First-principles data

We ran r2SCAN on HSE06 geometries on B at the Si position neighboring Be at the Si position (B_{Si}–Be_{Si}) in 4H-carborundum (4H polytype, charge 0, spin 1/2, on the hexagonal site of Si and the hexagonal site of Si, about C1 symmetry, nucleus: C with 4 Si at 1.89 to 1.93 Å, 3.06 Å from the atom with the most spin) (remark: the cell is far too small for this state) and found that its Voronoi atomic spin population ρ is 0.028 electrons. When Ta at the Hf position neighboring Y at the Hf position (Ta_{Hf}–Y_{Hf}) in ferroelectric orthorhombic hafnium(IV) oxide (charge +1, spin 1/2, about C1 symmetry, nucleus: Ta with 7 O at 1.92 to 2.25 Å, part of the defect, 4.84 Å from the atom with the most spin) is calculated with DD-PBE0 on HSE06 geometries (remark: the electron may be partly the host's own), the Voronoi atomic spin population ρ is 0.000 electrons. We ran DD-PBE0 on HSE06 geometries on Pt on Si's site next to Zn on Si's site in diamond cubic Si [Fd-3m] (charge -1, spin 1/2, about Cs symmetry, nucleus: Si with 1 Pt at 2.34 Å and 3 Si at 2.35 to 2.36 Å, 2.34 Å from the atom with the most spin) (remark: sensitive to the k-mesh) and found that its Voronoi atomic spin population ρ is 0.171 electrons. When Ta on Hf's site next to Y on Zr's site in HfZrO4 [Pc] (polar orthorhombic phase, Hf and Zr in alternate (001) planes, charge +1, spin 1/2, about C1 symmetry, nucleus: Hf with 7 O at 2.05 to 2.21 Å, 2.16 Å from the atom with the most spin) is calculated with DD-PBE0 on HSE06 geometries (remark: a lower, rearranged state exists), the Voronoi atomic spin population ρ is -0.017 electrons.